First-principles data

Within MACE-MPA-0 (machine-learned potential), ScZr2N2 (No. 71) is found to have an enthalpy of formation of -1.47 eV/atom.

Within r2SCAN+D3(BJ)-ATM, InAsO4 (C2221) is found to have a static relative permittivity of 8.2.

ordered CoS0.5Te0.5 (No. 115) was studied in HSE06 (remark: without LO-TO splitting), where its highest optical phonon frequency at Γ equals 513 1/cm.

Ga4PAsSb2 (No. 82) (on the lattice of In4PAsSb2) was studied in r2SCAN+D3(BJ), where its calculated Eg equals 0.00 eV.

Within r2SCAN, V2CuC (No. 166) (on the lattice of V2RhC) is found to have a ⟨dNN⟩ of 2.164 Å and an average of the 12 shortest interatomic distances from the Cu site of 2.765 Å.

Within r2SCAN, Zr2Te3SeCl4 (No. 8) (+1.5% shear strain between [100] and [010]) is found to have a lowest zone-center optical phonon frequency (negative if imaginary) of 54.88 1/cm.

Within PET-OMAD-S (machine-learned potential), Nb3Ru (No. 223) is found to have a relative total energy (P4/mmm phase taken as zero) of -3.89 meV/atom.

Within r2SCAN, LaWN3 (P21/m) is found to have an enthalpy of formation of -1.19 eV/atom.

Within HSE06, Ag4Al4S5O3 (No. 1) is found to have a calculated Eg of 1.96 eV.

CsTlIn2Cl4 (No. 10) was studied in MS2 (remark: doubtful: it includes the strain energy of another functional's geometry), where its enthalpy of formation equals -1.10 eV/atom.

Within vdW-DF, Sr6ZrO8 (Fm-3m) is found to have a lowest zone-center optical phonon frequency (negative if imaginary) of 65.98 1/cm.

BeZnSe2 (No. 122) was studied in PET-OMAD-S (machine-learned potential), where its V/N equals 19.4 Å3/atom.

Within HSEsol+SOC, Cu2ZnSnSe3Te (Cm) (+2.4% biaxial strain in the (001) plane) (remark: doubtful) is found to have a calculated minimum direct band gap of 0.233 eV.

Within HSE06, Ba2HfZrSi2O10 (P-1) (remark: doubtful) is found to have a reciprocal of the direction-averaged inverse hole effective mass of 1.598 m_0.

Within HSE06+D3(BJ), SbAsTe3 (No. 8) is found to have an enthalpy of formation of -0.05 eV/atom.

PN2F5 (No. 1) was studied in BEEF-vdW (remark: doubtful), where its calculated minimum direct band gap equals 7.556 eV.